Relaxed structures from a DFT study of these cases:
- P on Si's site with added H near the interface of HfO2/SiO2 on Si(001)
- P on Si's site near the interface of HfO2/SiO2 on Si(001)

They can include metastable forms and reference structures, such as a clean host or a free molecule. Learned potentials proposed many of the starting structures, and made any amorphous part.

A periodic cell (H5Hf33O130PSi121, charge +2), relaxed in r2SCAN:
290
Lattice="10.8885 0 0 0 10.8885 0 1.0762 -0.3654 37.9438" pbc="T T T"
O 2.869 2.727 0.164
O 8.329 8.114 0.218
Si 9.476 9.266 0.235
Si 4.049 3.853 0.26
Si 2.018 7.04 0.34
Si 1.601 1.731 0.39
Si 4.12 9.386 0.383
Si 7.528 1.796 0.532
Si 7.212 6.965 0.468
Si 9.2 3.576 0.572
Si 0.259 8.142 1.512
Si 2.84 0.048 1.581
Si 5.693 2.778 1.629
Si 8.501 0.02 1.687
Si 3.045 5.461 1.694
Si 5.645 8.193 1.716
Si 0.112 2.761 1.831
Si 8.323 5.377 1.768
Si 4.286 1.369 2.944
Si 1.576 4.154 3.039
Si 9.8 6.787 2.964
Si 1.547 9.524 2.967
Si 7.048 9.571 3.014
Si 6.947 4.099 3.135
Si 4.356 6.803 3.101
Si 9.797 1.292 3.169
Si 2.94 2.73 4.342
Si 8.417 8.158 4.331
Si 5.64 0.017 4.356
Si 8.366 2.7 4.417
Si 0.229 5.483 4.41
Si 2.927 8.185 4.359
Si 5.663 5.467 4.505
Si 0.273 10.829 4.461
Si 6.994 1.354 5.75
Si 9.752 4.086 5.749
Si 4.298 9.533 5.743
Si 1.619 1.363 5.761
Si 4.27 4.07 5.761
Si 1.583 6.838 5.751
Si 7.071 6.839 5.78
Si 9.752 9.484 5.757
Si 2.96 0.007 7.136
Si 8.369 -0.026 7.07
Si 0.227 2.72 7.11
Si 5.647 2.719 7.104
Si 8.409 5.447 7.13
Si 2.939 5.465 7.091
Si 0.222 8.152 7.131
Si 5.675 8.185 7.128
Si 9.727 1.324 8.435
Si 4.329 1.371 8.494
Si 1.606 4.103 8.452
Si 7.002 4.086 8.455
Si 4.3 6.793 8.477
Si 9.748 6.81 8.503
Si 1.58 9.516 8.477
Si 7.045 9.55 8.492
Si 11.063 -0.038 9.809
Si 8.309 2.661 9.79
Si 2.976 2.759 9.824
Si 11.164 5.479 9.819
Si 2.961 8.169 9.84
Si 5.687 0.021 9.86
Si 5.662 5.423 9.852
Si 8.392 8.185 9.861
Si 9.927 3.85 10.94
Si 1.607 1.327 11.048
Si 1.613 6.814 11.223
Si 6.963 6.854 11.183
Si 4.373 9.509 11.188
Si 7.025 1.343 11.302
Si 4.314 4.102 11.272
Si 9.706 9.546 11.26
H 9.083 4.624 12.07
Si 2.998 0.058 12.386
Si 11.135 2.575 12.445
Si 2.974 5.512 12.643
Si 11.117 8.183 12.566
Si 8.327 -0.05 12.731
P 5.666 2.728 12.651
Si 5.678 8.187 12.653
Si 8.133 5.668 12.79
Si 1.493 4.063 13.719
Si 1.665 9.622 13.749
Si 4.265 1.337 13.919
Si 9.784 1.322 13.941
Si 9.743 6.894 14
Si 6.914 4.093 14.094
Si 4.231 6.958 14.074
Si 6.982 9.486 14.19
Si 2.617 2.575 15.082
Si 10.892 5.189 15.094
Si 0.566 0.189 15.18
Si 8.693 2.93 15.211
Si 3.258 8.818 15.255
Si 5.096 10.446 15.265
Si 5.761 5.786 15.376
Si 8.207 7.863 15.525
O 1.63 1.368 15.562
O 9.759 4.107 15.63
O 7.073 6.698 15.706
H 0.817 5.788 16.169
O 3.038 3.37 16.416
O 8.146 2.158 16.523
H 5.381 0.026 16.648
O 11.194 10.265 16.568
O 2.472 8.678 16.699
O 5.048 5.479 16.784
O 8.848 8.104 16.999
Si 1.262 9.378 17.575
O 6.447 3.581 17.796
Si 7.816 2.732 18.027
Si 2.559 3.391 17.984
O 10.009 5.919 17.964
O 1.034 3.988 18.057
Si 5.29 4.657 18.168
Si 9.758 7.5 18.236
O 11.194 8.246 18.202
O 2.646 1.889 18.534
O 9.193 3.489 18.46
O 3.804 4.205 18.657
Si 10.47 4.507 18.665
O 1.942 10.275 18.715
O 7.368 1.548 18.992
O 5.959 5.559 19.312
Si 2.057 0.782 19.557
O 8.983 7.737 19.645
O 11.449 1.31 19.903
O 6.653 10.088 19.987
O 10.7 4.765 20.217
Si 7.51 0.565 20.273
O 9.118 0.31 20.385
Si 6.397 5.203 20.845
O 2.943 0.61 20.877
Si 10.368 1.062 21.063
O 7.838 4.532 21.074
Si 9.194 8.015 21.246
O 5.284 4.172 21.449
Hf 5.99 8.831 21.351
O 6.402 6.687 21.509
O 10.384 8.971 21.542
O 7.081 1.219 21.669
O 3.252 5.771 21.659
O 4.137 8.243 21.832
O 10.018 2.447 21.898
Hf 9.713 4.486 21.866
O 9.317 6.604 22.087
O 1.544 7.71 22.143
O 7.867 8.609 22.071
O 2.857 3.155 22.172
Si 3.886 4.384 22.206
O 10.997 0.292 22.34
Si 3.012 7.205 22.36
O 5.364 10.313 22.592
Hf 3.16 1.053 22.813
O 11.297 4.836 23.146
Hf 0.687 9.246 23.119
O 2.573 9.971 23.279
Hf 7.584 6.676 23.358
Hf 6.576 0.868 23.566
O 4.906 1.988 23.604
O 1.581 1.822 23.725
O 6.472 5.041 23.812
O 3.833 4.627 23.856
O 8.862 4.884 23.947
Hf 10.428 1.548 23.977
O 8.404 2.002 24.011
O 3.35 7.239 24.034
O 5.875 7.654 24.023
Hf 4.422 9.225 24.148
Hf 1.843 3.84 24.182
Hf 10.432 6.048 24.748
O 11.464 7.841 24.653
O 10.636 10.609 24.737
O 8.74 7.476 24.799
O 6.214 10.165 24.903
Hf 7.497 3.628 25.015
Hf 5.038 5.949 24.982
O 3.71 0.352 25.05
O 10.998 3.092 25.259
O 1.382 5.494 25.471
O 6.581 1.689 25.561
Hf 4.543 2.221 25.743
O 2.713 3.021 25.899
O 5.584 4.033 25.917
Hf 2.153 7.332 26.013
O 3.713 8.788 26.039
O 6.702 6.285 26.312
O 3.759 6.043 26.504
O 8.597 9.783 26.529
O 9.791 6.004 26.616
Hf 6.811 -0.24 26.775
O 1.449 0.789 26.848
Hf 8.296 7.603 26.797
Hf 10.515 10.432 26.794
O 7.993 3.77 26.904
O 1.274 9.13 26.869
Hf 3.01 10.488 26.913
O 9.918 1.467 27.026
Hf 0.932 2.727 27.163
O 4.687 0.89 27.354
O 6.498 8.813 27.561
Hf 6.505 4.927 27.888
O 9.967 7.954 28.028
O 1.939 6.912 28.07
O 7.264 1.139 28.199
O 10.384 3.922 28.207
O 2.24 3.797 28.319
Hf 8.871 2.504 28.377
O 4.904 3.661 28.429
Hf 3.371 5.481 28.488
O 8.016 6.183 28.548
Hf 9.949 5.862 28.756
O 5.219 6.388 28.845
O 2.762 9.729 28.865
O 10.615 10.344 28.874
Hf 0.83 8.521 28.977
Hf 5.595 1.887 29.203
O 0.92 1.875 29.347
O 7.293 3.48 29.402
Hf 5.765 8.327 29.391
O 5.404 10.48 29.651
O 3.728 1.511 29.901
O 11.065 6.945 30.118
Hf 2.354 2.973 30.199
O 9.271 1.89 30.274
O 2.908 5.118 30.378
O 7.38 8.204 30.373
Hf 3.604 10.365 30.516
Hf 10.895 0.498 30.584
O 9.531 4.673 30.744
O 4.4 8.471 30.89
O 0.919 9.37 30.884
O 5.85 2.504 31.237
Hf 7.924 3.25 31.39
O 1.941 0.867 31.605
O 1.053 3.698 31.651
Si 7.706 8.412 31.941
Si 10.574 4.512 31.957
O 3.5 3.387 32.071
O 7.07 4.932 32.077
Hf 11.158 7.872 32.127
O 9.167 7.855 32.215
O 9.878 0.098 32.276
O 2.39 7.219 32.259
O 7.452 9.962 32.308
Hf 2.511 5.192 32.448
Si 4.828 2.602 32.507
O 7.807 1.719 32.641
O 11.23 5.822 32.625
O 3.208 9.843 32.698
O 6.496 7.597 32.761
Si 8.403 0.253 32.913
O 4.256 1.125 32.897
O 4.719 5.948 32.946
Hf 4.053 7.959 32.949
Si 2.743 0.48 32.988
O 9.762 3.596 33.066
Si 6.369 5.944 33.087
O 5.439 3.319 33.844
O 11.206 8.716 33.93
O 1.923 0.781 34.315
O 2.425 5.195 34.419
O 8.261 0.064 34.542
O 7.181 5.839 34.506
Si 9.98 3.441 34.717
O 3.413 7.619 34.821
O 11.503 2.888 35.079
O 3.486 2.542 35.348
O 8.792 2.513 35.272
O 9.636 4.912 35.288
O 9.258 7.467 35.255
Si 10.759 8.133 35.35
Si 1.952 1.962 35.428
Si 5.112 2.797 35.36
Si 2.438 6.453 35.425
Si 7.81 1.243 35.541
O 6.197 1.573 35.53
Si 8.483 6.059 35.455
O 11.826 6.986 35.757
O 5.441 3.804 36.614
O 10.802 9.226 36.597
O 1.858 1.273 36.904
O 2.875 5.875 36.896
O 7.863 5.992 36.967
O 8.15 0.773 37.051
H 5.851 9.593 37.124
H 10.783 3.652 37.204
O 4.111 7.883 37.876

A periodic cell (H5Hf33O130PSi121), relaxed in r2SCAN:
290
Lattice="10.8885 0 0 0 10.8885 0 1.0762 -0.3654 37.9438" pbc="T T T"
O 2.852 2.738 0.124
O 8.317 8.121 0.179
Si 9.461 9.276 0.247
Si 4.033 3.861 0.27
Si 1.591 1.742 0.405
Si 2.003 7.056 0.362
Si 4.101 9.396 0.405
Si 7.2 6.979 0.482
Si 7.51 1.808 0.555
Si 9.181 3.589 0.592
Si 0.241 8.155 1.528
Si 2.824 0.061 1.602
Si 5.672 2.791 1.639
Si 8.483 0.028 1.696
Si 3.032 5.47 1.703
Si 5.632 8.205 1.729
Si 0.101 2.774 1.841
Si 8.305 5.394 1.786
Si 4.268 1.391 2.965
Si 9.782 6.805 2.986
Si 1.526 9.539 2.987
Si 7.033 9.586 3.032
Si 6.921 4.114 3.148
Si 1.564 4.167 3.055
Si 4.343 6.809 3.113
Si 9.779 1.303 3.179
Si 5.629 0.041 4.37
Si 2.924 2.748 4.371
Si 8.341 2.713 4.426
Si 0.218 5.498 4.422
Si 2.911 8.193 4.368
Si 8.402 8.181 4.357
Si 0.249 -0.043 4.481
Si 5.643 5.479 4.529
Si 9.733 4.099 5.748
Si 4.284 9.549 5.737
Si 1.596 1.377 5.782
Si 6.977 1.374 5.78
Si 4.25 4.089 5.799
Si 1.567 6.853 5.771
Si 7.059 6.854 5.797
Si 9.73 9.508 5.792
Si 2.948 0.013 7.135
Si 8.357 0.007 7.118
Si 5.634 2.74 7.142
Si 11.079 2.733 7.122
Si 2.904 5.481 7.129
Si 8.406 5.46 7.137
Si 5.661 8.218 7.127
Si 0.204 8.166 7.157
Si 4.292 1.375 8.502
Si 9.7 1.368 8.496
Si 1.526 4.132 8.473
Si 7.01 4.115 8.473
Si 4.28 6.847 8.472
Si 9.743 6.816 8.533
Si 1.565 9.537 8.493
Si 7.026 9.565 8.522
Si 11.053 -0.023 9.833
Si 2.902 2.769 9.781
Si 5.666 5.505 9.804
Si 5.667 0.045 9.88
Si 8.324 2.739 9.863
Si 11.098 5.458 9.887
Si 2.939 8.186 9.856
Si 8.371 8.182 9.882
H 5.519 2.856 10.335
Si 1.565 1.373 11.074
Si 4.532 3.892 11.077
Si 9.701 4.078 11.199
Si 1.644 6.769 11.23
Si 6.992 6.817 11.222
Si 4.363 9.52 11.2
Si 6.992 1.393 11.311
Si 9.717 9.527 11.274
Si 2.997 0.09 12.402
Si 11.08 2.651 12.442
Si 3.096 5.407 12.527
Si 8.335 5.437 12.571
Si 11.143 8.145 12.569
Si 5.685 8.167 12.643
Si 8.332 -0.043 12.703
P 5.722 2.677 12.806
Si 1.576 4.046 13.683
Si 1.695 9.595 13.75
Si 9.812 1.304 13.929
Si 9.751 6.79 13.933
Si 4.313 1.286 13.988
Si 4.243 6.884 14.031
Si 7.035 4.089 14.081
Si 7.021 9.455 14.163
Si 2.64 2.536 15.069
Si 10.975 5.163 15.064
Si 0.59 0.173 15.165
Si 8.774 2.93 15.212
Si 3.293 8.745 15.232
Si 5.831 5.759 15.319
Si 5.126 10.357 15.275
Si 8.255 7.813 15.46
O 1.626 1.365 15.598
O 9.881 4.062 15.678
O 7.094 6.702 15.753
H 0.866 5.794 16.152
O 3.055 3.348 16.413
O 8.217 2.162 16.542
O 11.22 10.252 16.573
H 5.397 -0.092 16.675
O 5.097 5.426 16.736
O 2.497 8.639 16.698
O 8.909 8.085 16.952
Si 1.294 9.357 17.546
O 6.493 3.567 17.852
Si 7.869 2.724 18.021
Si 2.598 3.381 17.966
O 10.042 5.913 17.987
O 1.076 3.978 18.095
Si 5.321 4.649 18.127
Si 9.79 7.502 18.196
O 11.225 8.248 18.23
O 9.23 3.479 18.518
O 2.684 1.889 18.559
O 3.842 4.196 18.649
Si 10.51 4.502 18.657
O 1.975 10.253 18.71
O 7.426 1.533 18.995
O 5.96 5.566 19.298
Si 2.077 0.761 19.529
O 9.006 7.739 19.627
O 0.576 1.286 19.893
O 6.667 10.085 19.989
O 10.73 4.764 20.227
Si 7.533 0.559 20.266
O 9.133 0.275 20.427
Si 6.391 5.193 20.817
O 2.943 0.595 20.878
Si 10.394 1.045 21.054
O 7.834 4.537 21.091
Si 9.201 7.999 21.222
Hf 6 8.813 21.32
O 5.286 4.162 21.446
O 6.384 6.671 21.51
O 10.371 8.963 21.578
O 7.088 1.215 21.664
O 3.256 5.767 21.664
Hf 9.723 4.476 21.834
O 10.035 2.429 21.898
O 4.147 8.242 21.876
O 9.325 6.591 22.081
O 7.862 8.581 22.052
O 2.852 3.152 22.173
Si 3.89 4.375 22.198
O 1.55 7.704 22.151
O 11.04 0.289 22.337
Si 3.015 7.195 22.369
O 5.391 10.29 22.583
Hf 3.152 1.044 22.794
O 11.295 4.825 23.15
Hf 0.692 9.242 23.122
Hf 7.585 6.649 23.334
O 2.583 9.965 23.288
Hf 6.58 0.858 23.548
O 4.905 1.971 23.589
O 1.59 1.821 23.735
O 6.472 5.022 23.82
O 3.839 4.613 23.854
Hf 10.435 1.548 23.959
O 8.41 1.995 24.011
O 8.862 4.876 23.952
O 3.348 7.22 24.045
O 5.881 7.63 24.036
Hf 4.436 9.205 24.13
Hf 1.846 3.836 24.178
Hf 10.43 6.043 24.737
O 11.463 7.837 24.659
O 10.633 10.61 24.733
O 8.73 7.464 24.789
O 6.218 10.156 24.899
Hf 7.504 3.619 25.014
Hf 5.041 5.936 24.984
O 3.716 0.346 25.056
O 10.999 3.082 25.259
O 1.379 5.489 25.47
O 6.582 1.681 25.553
Hf 4.543 2.21 25.726
O 2.716 3.018 25.902
O 5.588 4.023 25.929
Hf 2.156 7.326 26.011
O 3.715 8.782 26.031
O 6.698 6.283 26.323
O 3.76 6.034 26.507
O 8.6 9.779 26.525
O 9.788 6.004 26.61
Hf 6.816 -0.237 26.764
O 1.453 0.784 26.847
Hf 8.296 7.596 26.785
Hf 10.519 10.429 26.79
O 7.995 3.768 26.906
O 1.278 9.128 26.867
Hf 3.017 10.483 26.905
O 9.921 1.462 27.034
Hf 0.935 2.723 27.159
O 4.689 0.896 27.353
O 6.493 8.823 27.559
Hf 6.507 4.924 27.891
O 9.971 7.954 28.02
O 1.944 6.913 28.07
O 7.264 1.141 28.196
O 10.387 3.922 28.203
O 2.238 3.798 28.319
Hf 8.874 2.504 28.379
O 4.902 3.674 28.448
Hf 3.376 5.479 28.492
O 8.019 6.182 28.548
Hf 9.951 5.862 28.752
O 5.221 6.395 28.848
O 2.768 9.73 28.865
O 10.616 10.342 28.872
Hf 0.831 8.52 28.976
Hf 5.594 1.888 29.205
O 0.92 1.875 29.344
O 7.295 3.479 29.403
Hf 5.76 8.335 29.389
O 5.405 10.494 29.659
O 3.723 1.516 29.895
O 11.067 6.944 30.111
Hf 2.35 2.978 30.2
O 9.275 1.891 30.273
O 2.901 5.12 30.378
O 7.375 8.211 30.368
Hf 3.601 10.372 30.52
Hf 10.894 0.498 30.584
O 9.532 4.676 30.736
O 4.398 8.48 30.887
O 0.917 9.37 30.883
O 5.845 2.511 31.236
Hf 7.923 3.254 31.395
O 1.937 0.867 31.601
O 1.048 3.697 31.651
Si 7.705 8.411 31.937
Si 10.57 4.514 31.956
O 3.495 3.388 32.068
O 7.065 4.937 32.071
Hf 11.159 7.876 32.137
O 9.166 7.849 32.197
O 9.874 0.099 32.273
O 2.388 7.22 32.255
O 7.456 9.958 32.309
Si 4.824 2.605 32.51
Hf 2.508 5.193 32.459
O 7.801 1.714 32.623
O 11.229 5.824 32.62
O 3.2 9.845 32.695
O 6.494 7.597 32.755
Si 8.401 0.253 32.919
O 4.251 1.122 32.878
O 4.716 5.951 32.94
Si 2.737 0.482 32.99
Hf 4.048 7.961 32.956
O 9.749 3.602 33.058
Si 6.366 5.944 33.09
O 5.433 3.321 33.842
O 11.187 8.729 33.925
O 1.913 0.785 34.31
O 2.429 5.207 34.419
O 8.254 0.073 34.542
O 7.175 5.841 34.503
Si 9.97 3.447 34.721
O 3.405 7.626 34.812
O 11.495 2.89 35.06
O 8.773 2.52 35.247
O 9.246 7.474 35.233
O 3.475 2.546 35.319
O 9.628 4.922 35.274
Si 1.943 1.964 35.435
Si 5.102 2.802 35.369
Si 2.431 6.462 35.438
Si 10.743 8.146 35.355
O 6.186 1.573 35.514
Si 8.474 6.067 35.467
Si 7.8 1.25 35.553
O 11.811 6.988 35.723
O 5.431 3.812 36.608
O 10.796 9.232 36.594
O 1.851 1.277 36.9
O 2.859 5.896 36.901
O 7.854 6.001 36.967
O 8.147 0.793 37.053
H 5.825 9.604 37.139
H 10.741 3.647 37.206
O 4.095 7.895 37.87

A periodic cell (H5Hf33O130PSi121, charge +1, net moment 1 μB), relaxed in r2SCAN:
290
Lattice="10.8885 0 0 0 10.8885 0 1.0762 -0.3654 37.9438" pbc="T T T"
O 2.837 2.716 0.142
O 8.298 8.104 0.197
Si 9.446 9.255 0.24
Si 4.018 3.839 0.265
Si 1.986 7.028 0.347
Si 1.571 1.721 0.392
Si 4.085 9.373 0.391
Si 7.495 1.783 0.538
Si 7.183 6.956 0.471
Si 9.164 3.565 0.579
Si 0.223 8.125 1.516
Si 2.803 0.034 1.585
Si 5.655 2.757 1.627
Si 8.465 0.006 1.688
Si 3.011 5.445 1.696
Si 5.612 8.178 1.717
Si 0.079 2.748 1.831
Si 8.286 5.367 1.774
Si 4.247 1.355 2.949
Si 1.54 4.141 3.043
Si 9.764 6.776 2.972
Si 1.508 9.51 2.969
Si 7.013 9.557 3.017
Si 6.903 4.08 3.129
Si 4.321 6.787 3.102
Si 9.76 1.278 3.169
Si 2.901 2.716 4.348
Si 8.38 8.149 4.34
Si 5.602 0.002 4.356
Si 8.321 2.686 4.412
Si 0.193 5.469 4.415
Si 2.886 8.167 4.357
Si 5.62 5.442 4.504
Si 0.23 10.813 4.463
Si 9.704 4.072 5.742
Si 4.258 9.512 5.736
Si 1.573 1.349 5.76
Si 6.953 1.339 5.751
Si 4.223 4.059 5.772
Si 1.544 6.827 5.759
Si 7.035 6.81 5.769
Si 9.711 9.477 5.771
Si 2.917 -0.012 7.123
Si 8.326 -0.03 7.086
Si 5.611 2.709 7.104
Si 11.053 2.697 7.1
Si 2.879 5.443 7.108
Si 8.379 5.441 7.134
Si 5.628 8.144 7.106
Si 11.069 8.14 7.143
Si 1.503 4.096 8.447
Si 9.668 1.332 8.46
Si 4.283 1.351 8.476
Si 6.98 4.07 8.452
Si 4.261 6.77 8.48
Si 9.724 6.793 8.528
Si 1.543 9.508 8.482
Si 7.004 9.491 8.461
Si 5.64 -0.047 9.798
Si 11.013 -0.048 9.808
Si 2.881 2.735 9.763
Si 8.314 2.719 9.831
Si 5.656 5.42 9.843
Si 2.918 8.147 9.839
Si 11.07 5.418 9.877
Si 8.341 8.154 9.873
Si 1.507 1.361 11.049
Si 6.99 1.286 11.184
Si 4.239 4.072 11.165
Si 9.658 4.069 11.206
Si 1.567 6.789 11.217
Si 6.973 6.795 11.236
Si 4.326 9.494 11.182
Si 9.673 9.525 11.27
Si 2.875 0.011 12.347
P 5.371 2.428 12.307
Si 11.052 2.659 12.437
Si 2.991 5.497 12.605
Si 8.356 5.477 12.599
Si 11.071 8.136 12.595
Si 5.684 8.184 12.634
Si 8.313 0.003 12.7
H 6.288 3.351 13.597
Si 1.524 4.065 13.695
Si 4.177 1.244 13.85
Si 1.623 9.566 13.754
Si 9.784 1.352 13.949
Si 9.715 6.805 14.002
Si 4.271 6.918 14.052
Si 7.019 9.515 14.139
Si 7.235 4.347 14.328
Si 2.618 2.558 15.05
Si 11.015 5.215 15.131
Si 0.562 0.175 15.173
Si 3.272 8.777 15.214
Si 5.097 10.41 15.198
Si 8.868 2.995 15.326
Si 5.864 5.91 15.438
O 1.619 1.367 15.55
Si 8.251 7.936 15.517
O 10.059 4.032 15.802
O 6.95 7.032 15.906
H 0.971 5.886 16.144
O 3.059 3.34 16.395
H 5.331 0.051 16.57
O 8.286 2.168 16.601
O 11.235 10.273 16.59
O 2.517 8.678 16.688
O 5.076 5.497 16.789
O 8.985 8.17 16.963
Si 1.322 9.383 17.567
O 6.522 3.617 17.794
Si 2.608 3.387 17.964
O 10.066 5.946 17.961
Si 7.881 2.764 18.064
O 1.098 4.009 18.095
Si 5.337 4.667 18.15
Si 9.829 7.534 18.217
O 11.275 8.259 18.247
O 2.687 1.892 18.538
O 9.238 3.53 18.549
O 3.862 4.183 18.641
Si 10.531 4.542 18.669
O 2.011 10.273 18.717
O 7.389 1.601 19.039
O 5.98 5.564 19.32
Si 2.099 0.782 19.546
O 9.029 7.757 19.628
O 0.597 1.301 19.896
O 6.675 10.114 19.991
O 10.754 4.824 20.229
Si 7.538 0.585 20.283
O 9.145 0.317 20.391
Si 6.409 5.208 20.847
O 2.972 0.623 20.884
Si 10.402 1.07 21.052
O 7.853 4.551 21.102
Si 9.216 8.023 21.229
Hf 6.009 8.842 21.335
O 5.301 4.176 21.46
O 6.404 6.694 21.515
O 10.393 8.987 21.56
O 7.117 1.221 21.692
O 3.272 5.783 21.663
Hf 9.745 4.503 21.844
O 10.05 2.458 21.888
O 4.158 8.258 21.86
O 9.339 6.617 22.084
O 1.562 7.721 22.146
O 7.88 8.61 22.052
O 2.867 3.168 22.18
Si 3.901 4.393 22.208
O 11.031 0.306 22.337
Si 3.028 7.213 22.366
O 5.393 10.315 22.593
Hf 3.173 1.063 22.812
Hf 0.704 9.258 23.121
O 11.313 4.846 23.152
Hf 7.601 6.676 23.344
O 2.591 9.982 23.285
Hf 6.592 0.872 23.573
O 4.922 1.993 23.605
O 1.598 1.834 23.734
O 6.487 5.047 23.819
O 3.848 4.635 23.861
O 8.878 4.895 23.947
Hf 10.444 1.562 23.964
O 8.422 2.014 24.017
O 3.362 7.242 24.041
O 5.893 7.655 24.033
Hf 4.442 9.225 24.14
Hf 1.858 3.85 24.185
Hf 10.443 6.058 24.745
O 11.476 7.851 24.656
O 10.643 10.623 24.732
O 8.746 7.482 24.797
O 6.227 10.168 24.909
Hf 7.517 3.638 25.014
Hf 5.054 5.957 24.985
O 3.725 0.362 25.056
O 11.009 3.098 25.259
O 1.392 5.503 25.476
O 6.597 1.695 25.567
Hf 4.557 2.228 25.743
O 2.727 3.029 25.904
O 5.6 4.04 25.922
Hf 2.166 7.34 26.012
O 3.725 8.797 26.037
O 6.71 6.294 26.321
O 3.771 6.049 26.506
O 8.608 9.789 26.53
O 9.797 6.012 26.614
Hf 6.823 -0.232 26.777
O 1.459 0.795 26.846
Hf 8.304 7.607 26.794
Hf 10.527 10.441 26.789
O 8.005 3.778 26.908
O 1.284 9.137 26.868
Hf 3.023 10.495 26.909
O 9.927 1.473 27.031
Hf 0.939 2.733 27.16
O 4.699 0.898 27.357
O 6.504 8.823 27.563
Hf 6.513 4.931 27.889
O 9.975 7.958 28.028
O 1.951 6.921 28.071
O 7.273 1.144 28.205
O 10.393 3.929 28.207
O 2.243 3.803 28.319
Hf 8.879 2.511 28.379
O 4.909 3.668 28.43
Hf 3.378 5.484 28.487
O 8.024 6.187 28.549
Hf 9.955 5.867 28.755
O 5.225 6.393 28.848
O 2.77 9.737 28.866
O 10.622 10.349 28.87
Hf 0.836 8.526 28.976
Hf 5.6 1.892 29.204
O 0.922 1.879 29.343
O 7.296 3.484 29.403
Hf 5.763 8.333 29.389
O 5.41 10.49 29.657
O 3.729 1.518 29.896
O 11.073 6.947 30.115
Hf 2.354 2.978 30.198
O 9.278 1.897 30.275
O 2.911 5.121 30.376
O 7.376 8.201 30.369
Hf 3.609 10.374 30.518
Hf 10.896 0.502 30.581
O 9.529 4.68 30.739
O 4.4 8.478 30.889
O 0.915 9.374 30.884
O 5.846 2.513 31.237
Hf 7.923 3.255 31.391
O 1.939 0.87 31.599
O 1.049 3.703 31.646
Si 7.702 8.41 31.937
Si 10.57 4.516 31.954
O 3.493 3.387 32.069
O 7.063 4.936 32.071
Hf 11.155 7.877 32.13
O 9.164 7.851 32.206
O 9.874 0.097 32.27
O 2.385 7.223 32.255
O 7.451 9.96 32.299
Hf 2.507 5.195 32.447
Si 4.822 2.606 32.507
O 7.801 1.716 32.627
O 11.226 5.825 32.623
O 3.202 9.845 32.696
O 6.492 7.598 32.758
Si 8.399 0.252 32.908
O 4.251 1.124 32.884
O 4.712 5.95 32.937
Si 2.737 0.482 32.986
Hf 4.046 7.961 32.953
O 9.751 3.599 33.057
Si 6.361 5.945 33.084
O 5.428 3.32 33.844
O 11.187 8.721 33.929
O 1.909 0.78 34.305
O 2.422 5.195 34.413
O 8.251 0.064 34.533
O 7.168 5.835 34.501
Si 9.966 3.439 34.715
O 3.402 7.616 34.816
O 11.49 2.886 35.066
O 9.242 7.463 35.242
O 3.47 2.536 35.332
O 8.774 2.51 35.254
O 9.622 4.911 35.278
Si 1.936 1.958 35.427
Si 5.096 2.793 35.363
Si 2.426 6.449 35.426
Si 10.741 8.132 35.35
Si 7.795 1.24 35.538
O 6.182 1.567 35.516
Si 8.468 6.056 35.457
O 11.809 6.98 35.734
O 5.42 3.796 36.615
O 10.784 9.216 36.598
O 1.836 1.264 36.894
O 2.85 5.868 36.892
O 8.137 0.769 37.041
O 7.843 5.983 36.961
H 5.814 9.579 37.127
H 10.736 3.63 37.202
O 4.077 7.872 37.872
